C2Hf2NTa in P3m1, no. 156, (11-20) slab, 6.4-Å-thick slab by PBEsol -> vacuum work function 3.70 eV
HfIn6Ti5 in Immm, no. 71, (001) slab, 19.0-Å-thick slab by optB88-vdW -> vacuum work function 4.24 eV
Au3CuIn in Pmmn, (100) surface, 8.3 Å film by MS-B86bl (remark: doubtful: it includes the strain energy of another functional's geometry) -> specific surface energy 0.80 J/m^2
aluminum niobate (AlNbO4) in P2/c, no. 13, (001) slab, 7.3-Å-thick slab by LDA (remark: doubtful: it includes the strain energy of another functional's geometry) -> specific surface energy 1.79 J/m^2